## Ba2BiTaO6 [C2/m], +1% biaxial strain in the (001) plane
PET-OMAD-S (machine-learned potential) results
mean atomic volume: 15.7 Å³ per atom

## NbW3Se8 [Imm2]
PBE+D3(BJ) results
a-axis lattice constant: 3.317 Å
lattice parameter b: 25.32 Å
lattice constant c: 5.745 Å
D_calc: 8.782 g/cm3
average nearest-neighbour interatomic distance: 2.542 Å
distance from tungsten to the closest atom in its first coordination shell: 2.532 Å

## Mg4Sn3SiAs8 [#156]
HSE06 results
calculated bandgap energy: 0.00 eV

## MgZn3O4 [I-42m], +1.5% biaxial strain in the (001) plane, other dimensions held
PBE results
remark: without LO-TO splitting
ω_max(Γ): 492 1/cm